First-principles data

crystal & space group & system & functional & remark & result \\
\hline
freestanding (001)-oriented tetragonal HfO2 (P42/nmc) thin film with a thickness of 6 cation layers & - & planes indexed in a 3.6 Å × 3.6 Å × 5.2 Å cell, peroxide-type O adatom coverage of 1 per 25 Å² cell on each face & PBEsol on r²SCAN+rVV10 geometries & not checked against measurements; the bare film is only metastable; it may have no barrier to the lower form; only metastable & energy change from the bare film (per O added as a peroxide, taking up O2, negative if favorable) -0.064 eV \\
transition state of the gas-phase ligand exchange Ni(dmap)2 + SiH(CH3)3 → NiH(dmap) + Si(CH3)3(OCH(CH2N(CH3)2)(CH3)) & - & triplet path; dmap: 1-dimethylamino-2-propoxide & ωB97X-D3(BJ) & - & Ni-O distance (breaking bond) 1.99 Å; Ni-O Mayer bond order (breaking bond) 0.73; Si-H distance (breaking bond) 1.56 Å; Si-H Mayer bond order (breaking bond) 0.64; Ni-H distance (forming bond) 1.71 Å; Ni-H Mayer bond order (forming bond) 0.34 \\
non-crystalline In–Ga–Zn oxide with [In]:[Ga]:[Zn] = 10:1:1 & - & O atom (bonded to 4 In; 3.04 Å from the defect) at an O vacancy holding one H (charge +1; as H on metal; the missing O was bonded to 2 In and 1 Ga; nearest metals Ga at 2.0 Å, In at 2.3 Å, In at 2.7 Å, Zn at 3.7 Å and Ga at 3.8 Å) & r²SCAN & such values missed their lab check; a learned potential made the glass & quadrupole coupling C_Q of ¹⁷O -3.62 MHz; field-gradient asymmetry η 0.54 \\
wurtzite AlN & P63mc & S on N's site next to Sc on Al's site, charge +1, atom: S with 3 Al at 2.20 Å and 1 Sc at 2.42 Å, part of the defect & r²SCAN & - & Bader charge of S (ground state) -1.59 e \\
amorphous Ga-Zn oxide (Ga:Zn = 5:1) & - & O atom (bonded to 3 Ga; 3.61 Å from the defect) at an O vacancy with one H 2.0 Å away (charge -1; as H on metal; the missing O was bonded to 3 Ga; the metals nearest to the vacant site are Ga at 1.2 Å, Ga at 1.5 Å, Ga at 2.9 Å, Ga at 3.3 Å and Ga at 3.5 Å) & r²SCAN & not checked against measurements; a learned potential made the glass; metals trap two of the electrons; includes a lasting rearrangement of the glass; without the cell's charged background, about 0.2 eV higher per unit of positive charge; with the core hole its sign may differ & initial-state O 1s binding-energy shift (relative to its element's mean in the defect-free film) -0.31 eV; initial-state O 1s binding-energy shift (relative to the same atom without the defect) 0.17 eV \\
bare monoclinic ZrO2(001) & - & ordered monolayer of the sulfonic acid C4H10O3S (R-SO3H → RSO3* + H*, R = butyl, H* on a surface anion), 2.48 molecules per nm², 2 per cell & optB88-vdW on rev-vdW-DF2 geometries & this kind of calculation missed its lab check; such changes were mostly too negative; the surface may rebuild to a lower form; includes a rearrangement of the surface & change in work function on coating (the step in the vacuum level, with no band bending) -1.01 eV \\
reaction Pt(CH3)2(Cp)* → Pt(CH3)(Cp)* + CH3* on Pt(111) & - & - & RPBE//rev-vdW-DF2 & this method puts whole depositions too far uphill; an adsorbate's ring lies on the surface, and has nearly left its metal & reaction energy (each species adsorbed separately) -0.24 eV \\
non-crystalline In–Ga–Zn oxide with [In]:[Ga]:[Zn] = 3:2:1 & - & O atom (bonded to 2 In and 1 Ga at 1.85 to 2.15 Å), melt-quench model no. 7, without defects & r²SCAN & such values missed their lab check; a learned potential made the glass & quadrupole coupling C_Q of ¹⁷O 5.64 MHz; field-gradient asymmetry η 0.43 \\
adsorbate-free Co(0001) & - & C atom (bonded to 2 O and C) of intact adsorbed tBuCOOH, 1.19 nm⁻² coverage & r²SCAN ΔSCF on r²SCAN+rVV10 geometries & its lab check passed, but had no case like this & core-level C 1s binding energy (from the Fermi level, calibrated to one measured line) 287.28 eV \\
a single Co adatom on Cu(111) with W in a quarter of its top layer & - & - & RPBE & the same calculation in r2SCAN+rVV10 missed its lab check on metal adatoms; the adatom is metastable, as it's lower once it enters or rearranges the surface; functionals disagree on its spin; the added element's arrangement is assumed & adsorption energy from the free atom (negative if bound) -3.335 eV \\
NbAs (niobium monoarsenide) & I4_1md, No. 109 & freestanding 2.95-nm-thick (001)-oriented thin film, 20 atomic planes, different top and bottom terminations (top: Nb), ordered array of 8.3 O adatoms per nm² on the upper surface, at 300 K, current flow in the better-conducting in-plane ⟨100⟩ direction & RPBE on rescaled r²SCAN geometries & not checked against measurements & ballistic conductance per width 6.49 G₀/nm; ballistic conductance per cross-sectional area 0.169 ×10¹⁵ S/m²; ratio to the bulk's ballistic conductance per area 3.17; ratio to the bulk's conductivity (at the same constant relaxation time) 2.71; ratio to the clean film's ballistic conductance (along the same crystal direction) 0.900 \\
non-crystalline In-Ga oxide of metal composition In:Ga = 1:5 & - & O atom (bonded to 3 Ga; 3.16 Å from the defect) at an O vacancy (charge 0; the missing O was bonded to 3 Ga; nearest metals Ga at 1.7 Å, Ga at 2.2 Å, Ga at 2.2 Å, Ga at 3.4 Å and Ga at 3.5 Å) & LAK on r²SCAN geometries & such values missed their lab check; a learned potential made the glass; includes a lasting rearrangement of the glass & quadrupole coupling C_Q of ¹⁷O 5.15 MHz \\
diffusion of the pair of substitutional S and a vacancy on Ru sites along the coincidence interface of RuAl(110) with Si-terminated 3C-SiC(111) & - & periodic interface cell with 13:20 surface cells, 16.1° between the lattices, SiC strain 0.8% × -1.3% & GGA-PBEsol & the same calculation in r2SCAN missed its lab check; an idealized interface & migration barrier (along [001]) 3.80 eV; migration barrier (along [1-10]) 3.80 eV \\
CH3CH2I adsorbed on the Mo(110) surface precovered with 10.7 × 10^14 O atoms/cm² & - & surface cell area 1.12 nm² & rev-vdW-DF2 & the layer has a lower arrangement that the search missed & net Bader charge on the adsorbate 0.19 e; work function change on adsorption -1.14 eV; highest harmonic wavenumber of the adsorbate 3077 cm-1 \\
F penetration TS at IrAl(110) (Al/Ir-terminated) & - & adsorbed fluorine at 5.9 atoms per nm² (3 per cell), only the most loosely bound atom going subsurface, between its most favorable sites on the surface and at most 2.15 Å below it & rev-vdW-DF2 & a whole plane shifted sideways, so it may depend on the slab's size; the saddle leads to a state with another adatom moved & largest displacement of a host atom (in the cell, from all its F atoms together) 0.63 Å; strain energy of the host lattice (in the cell, from all its F atoms together) 2.57 eV \\
the gas-phase protolysis Mo(N(CH3)2)4 + (CH3)2NNH2 → Mo(CH3N(CH3)NH)(N(CH3)2)3 + HN(CH3)2 & - & - & ωB97X-D3(BJ) & - & reaction entropy at 298 K and 1 bar -10.7 J/(mol K); zero-point contribution to the reaction enthalpy 4.1 kJ/mol \\